{"formula": "BiZn8Co15S32", "sg": "R-3m", "xc": "DFT (r2SCAN)", "net magnetic moment μ [Bohr magnetons per atom]": 0.00}
{"formula": "InS", "sg": "P63/mmc", "experiment": "InS (Pnnm): density 5.18 g/cm³", "xc": "r2SCAN+rVV10", "mass density [g/cm^3]": 4.61, "decomposition energy ΔE_d (compound minus competing phases) [meV/atom]": 14, "cohesive energy E_c [eV/atom]": 3.54}
{"formula": "Ca3Dy2Ge3O12 garnet", "xc": "DFT (r2SCAN)", "mass density [g/cm^3]": 5.40, "decomposition energy ΔE_d (compound minus competing phases) [meV/atom]": -16}
{"formula": "GdAlTiO5", "sg": "P-1", "xc": "r2SCAN+U", "mass density [g/cm^3]": 5.52, "decomposition energy ΔE_d (compound minus competing phases) [meV/atom]": 30}